* vapor-phase conversion of PtCl2(CO)2 and GeH4 into PtHCl(CO)2 and GeH3Cl by exchange of ligands: r2SCAN-D4//ωB97X-D3(BJ) (remark: not checked against measurements) heat of reaction ΔH at 298 K -34.9 kJ/mol
* SiH3 adsorbed on Si-terminated tetragonal MoSi2(112) precovered with 8.1 Cl per nm², 1.24 nm² cell: rev-vdW-DF2 (remark: the surface itself rearranges; the layer rearranges into a higher form than its reference, and a lower one may exist; the layer has a lower arrangement that the search missed; may include a further rebuilding of the surface) net atoms-in-molecules (AIM) charge of the adsorbate -0.20 e, work-function difference between the surface with and without the adsorbate 0.04 eV, highest harmonic vibrational frequency of the adsorbate 2222 1/cm
* Si2N2O (space group Cmc21), Ni on Si's site, charge +1, spin 5/2, about C1 symmetry, nucleus: N with 2 Si at 1.75 Å and 1 Ni at 1.89 Å, 1.89 Å from the atom with the most spin, mean of 2 alike: r2SCAN on HSE06 geometries (remark: in a test radical the isotropic part was over 25% off the all-electron value) ¹⁴N Fermi contact hyperfine constant 15.7 MHz, ¹⁴N anisotropic hyperfine constant b (A∥ = a + 2b) 4.85 MHz
* bare monoclinic HfO2(-111), O atom (in C2F3O2; bonded to C, and to Hf of the surface; one of 2 alike) of reacted CF3COOH (split into C2F3O2 (on Hf) and H (on O)), coverage 0.76 per nm²: PBEsol ΔSCF on r2SCAN+rVV10 geometries (remark: not checked against measurements; other products may be lower) O 1s binding energy shift relative to O bonded to C in gas-phase CF3COOH -1.77 eV
* amorphous Ga2O3, hydroxyl's O at interstitial H (charge +1): r2SCAN with half a core hole (remark: such values missed their lab check; a learned potential made the glass; some sites include a lasting rearrangement of the glass) mean change in the oxygen K-edge X-ray absorption onset energy of the same atom on introducing the defect (31 sites) 1.86 eV, ΔE_onset (O K-edge XAS, same atom with defect minus without, min over 31 sites) 0.85 eV, ΔE_onset (O K-edge XAS, same atom with defect minus without, max over 31 sites) 3.05 eV, O K-edge onset shift std. dev. (1σ, 31 sites) 0.51 eV, per-atom defect-induced shift of the O K-edge onset, averaged over the 26 O sites coordinated by 2 Ga 1.91 eV, per-atom defect-induced shift of the O K-edge onset, averaged over the 5 O sites coordinated by 3 Ga 1.59 eV
* GaSb, Ga monovacancy, in its lowest form at each charge: HSE06 (remark: the spin is unsure; not checked against measurements) double acceptor level (1-/2-) above E_v 0.25 eV, shift per unit pressure of the (-1/-2) defect level measured from the valence band edge, E_T − E_V 4 meV/GPa, d[E_C − ε(-1/-2)]/dP 149 meV/GPa
* zircon-type HfSiO4, defect pair of a La-on-Hf substitution and an O monovacancy, charge -2, spin 1/2, about Cs symmetry, nucleus: La with 7 O at 2.32 to 2.62 Å, part of the defect, 3.41 Å from the atom with the most spin: r2SCAN on HSE06 geometries (remark: hardly checked against measurements for such a metal; the isotropic part lacks core polarization) isotropic HFCC for lanthanum-139 -4.25 MHz, lanthanum-139 axial hyperfine parameter b (with A∥ = a + 2b) -11.0 MHz
* Si2H6* splitting into 2 SiH3* on Si-terminated TaSi2(10-12) precovered with 15.7 F per nm², 1.53 nm² cell: rev-vdW-DF2 (remark: this method missed its lab check on clean surfaces' barriers; the surface itself rearranges; the layer rearranges into a lower form than its reference; it may split as it lands; the layer has a lower arrangement that the search missed; the barrier may be too high, as the path starts above the reactants' lowest state; counts from the reactant's rearranged layer; the top may be too high, as its layer is in a higher form than the reactant's; the search may have missed a lower arrangement of the layer; may include a further rebuilding of the surface; a lower path, on which other bonds change too, may exist) activation energy (E_a) relative to the adsorbed reactant state 1.70 eV